Computed values

a single Sb adatom on Cu(100) / r²SCAN+rVV10 / nearest-neighbor Cu distance at the lowest-energy site 2.54 Å / height above the topmost atom of the clean surface at the most stable adsorption site 1.80 Å / Bader charge at the lowest-energy site 0.00 e / magnitude of the adatom's Hirshfeld magnetic moment (spin only) at the lowest-energy site 0.00 Bohr magnetons